Simulation summary

[r2SCAN on rescaled RPBE geometries] Ni (Fm-3m, #225), chlorine at an interstitial site (Cl_i), FM order, global-minimum site, CN(Cl–Ni) = 6, Cl2(g) reference (remark: not checked against measurements; this functional tends to overestimate metals' moments): solution energy (without zero-point energy) = 5.06 eV, solution energy (with zero-point energy from RPBE) = 5.10 eV
[RPBE on rescaled r2SCAN geometries] Ni3Si (Pm-3m, #221), boron trapped by the nickel vacancy, B coordinated by 8 Ni and 4 Si, vacancy formation energy included, B referenced to α-rhombohedral boron and removed Ni to elemental Ni (remark: not checked against measurements): solution energy (without zero-point energy) = 1.05 eV
[PBE0-D3(BJ) on r2SCAN+rVV10 geometries] hydrogenated a-C containing 36 atom % H (C96H54 supercell), one CH4 molecule, min.-energy site, 1 cell, d(center–nearest atom) = 2.79 Å in pristine glass, min. contact d(H···H) = 2.20 Å (remark: not checked against measurements; the glass is a bond-switching model): solution energy (from the free gas, negative if bound) = -0.36 eV
[optB86b-vdW on r2SCAN geometries] WN (Pm-3m, #221), silicon at an interstitial site (Si_i) (remark: not checked against measurements): solution energy (against bulk Si) = -0.50 eV
[PBEsol on r2SCAN geometries] NbC (Fm-3m, #225), niobium-site ruthenium (Ru_Nb) (remark: not checked against measurements; the ideal crystal is unstable in this method): solution energy (against bulk Ru and bulk Nb) = 3.27 eV
[PBEsol on r2SCAN geometries] interstitial In in H-free amorphous SiOC at 9% C, charge state 0, averaged over the lowest-energy site in each cell (remark: not checked against measurements; the glass is a bond-switching model; charge or spin leaves the guest in some cells): solution energy (against bulk In) = 1.85 eV, solution energy (against a free In atom) = -0.88 eV
[optB86b-vdW on r2SCAN geometries] WSi2 (I4/mmm, #139), silicon-site nickel (Ni_Si) (remark: not checked against measurements; may not be converged with the cell's size): solution energy (against bulk Ni and bulk Si) = 1.01 eV
[PBE0-D3(BJ) on r2SCAN+rVV10 geometries] glassy Nb2O5, one H2 molecule, lowest-energy interstitial site of one cell, centre 2.46 Å from the nearest pristine host atom, shortest contact with the host H···Nb 2.46 Å (remark: not checked against measurements; a learned potential made the glass): solution energy (from the free gas, negative if bound) = -0.20 eV